Q: What does hybrid DFT (HSE06) give for B3ON2H in Cm, No. 8?
A: The calculated E_gap is 6.25 eV.

Task: estimate the DFT (r2SCAN) result for BeGa2GeN4 in I-42m, No. 121.
Answer: mass per unit volume 5.59 g/cc, energy above the convex hull of competing phases 33 meV atom⁻¹ and E_coh per atom 4.74 eV/atom